First-principles data

Compound; Symmetry; System; Method; Remark; Surface energy [J/m2]
La3NPSb; P21/m; (010) surface, 12.9 Å film; DFT-r2SCAN; -; 0.99
Ti3MoC4; C2/m; (010) surface, 7.6 Å film; PET-OMat-S (machine-learned potential); -; 3.12
BaLaAl2Ge2; P-3m1; (11-20) surface, 6.4 Å film; PET-OMAD-S (machine-learned potential); -; 0.82
AuPd2Y2; P4/mbm, tetragonal; (100) surface, thickness t = 11.1 Å; DFT-HSE06; doubtful: it includes the strain energy of another functional's geometry; 1.24
ZnIr3; Imm2, orthorhombic; (100) surface, thickness t = 6.8 Å; DFT-PBEsol; -; 2.94
Ir2Sn3; C2/c; (100) surface, 9.9 Å film; r2SCAN+SOC; doubtful: it includes the strain energy of another functional's geometry; 1.06
BaMgAu; P4/nmm; (100) surface, 13.4 Å film; DFT-PBEsol; -; 0.65
Al2Cu5Si; I4/mmm, tetragonal; (100) surface, thickness t = 9.4 Å; DFT-PBEsol; -; 1.47
perovskite MnGdO3; -; (001) surface, thickness t = 10.6 Å; PET-OMat-S (machine-learned potential); not the ground state; 1.13
V3C; Pmmn, orthorhombic; (100) surface, thickness t = 4.1 Å; DFT-r2SCAN; -; 2.57
InAuAs2; C2/m; (010) surface, 5.5 Å film; DFT-HSE06; doubtful: it includes the strain energy of another functional's geometry; 0.75
NbGaO4; Pnc2, orthorhombic; (010) surface, thickness t = 9.3 Å; DFT (LDA); doubtful: it includes the strain energy of another functional's geometry; 2.00
CdPb2S2Se; P1, triclinic; (010) surface, thickness t = 4.2 Å; MACE-MPA-0 (machine-learned potential); -; 0.15
NaCaP; F-43m; (110) surface, 9.5 Å film; DFT-PBEsol; -; 0.63
GaTi2C MAX phase; P63/mmc, hexagonal; (11-20) surface, thickness t = 7.6 Å; AM05; doubtful: it includes the strain energy of another functional's geometry; 2.66
In2GeSTe2; I4mm, tetragonal; (110) surface, thickness t = 11.8 Å; rev-vdW-DF2; doubtful: it includes the strain energy of another functional's geometry; 0.29